DFT results

Ru3HfSc2 [P4/mmm]
functional: DFT-r2SCAN
average Bader volume of Sc: 10.1 Å^3
average Bader volume of Hf: 12.7 Å^3
average Bader volume of Ru: 22.0 Å^3

YLaSr2S4 [P2/m]
functional: r²SCAN+rVV10
average Bader volume of Sr: 18.5 Å^3
average Bader volume of La: 22.2 Å^3
average Bader volume of Y: 16.0 Å^3
average Bader volume of S: 30.8 Å^3

Zn4TaZr5 [P4/mmm]
functional: DFT-r2SCAN
average Bader volume of Zr: 16.8 Å^3
average Bader volume of Ta: 24.8 Å^3
average Bader volume of Zn: 20.0 Å^3

InTl3O6 [R-3]
functional: DFT-r2SCAN
average Bader volume of Tl: 16.8 Å^3
average Bader volume of In: 11.7 Å^3
average Bader volume of O: 13.7 Å^3

OsAc2NaO6 [P21/c]
functional: DFT-r2SCAN
average Bader volume of Na: 7.1 Å^3
average Bader volume of Ac: 21.1 Å^3
average Bader volume of Os: 10.6 Å^3
average Bader volume of O: 13.5 Å^3

Rh6Mg5As [Immm]
functional: DFT-r2SCAN
average Bader volume of Mg: 5.1 Å^3
average Bader volume of Rh: 22.2 Å^3
average Bader volume of As: 14.6 Å^3

Cs4RbNaAs2 [P-6m2]
functional: r²SCAN+rVV10
average Bader volume of Cs: 42.3 Å^3
average Bader volume of Rb: 30.9 Å^3
average Bader volume of Na: 15.8 Å^3
average Bader volume of As: 58.5 Å^3

OsCeSi3 [I4mm]
functional: DFT-r2SCAN
average Bader volume of Ce: 19.3 Å^3
average Bader volume of Os: 24.5 Å^3
average Bader volume of Si: 14.9 Å^3